Simulation summary

With DFT-PBEsol, we obtain for α-plumbous fluoride ((001) in-plane biaxial strain of +2.4%) an average electron effective mass of 0.83 m0.

With DFT-r2SCAN, we obtain for HfSi5N8 (space group I-4) an average electron effective mass of 0.45 m0.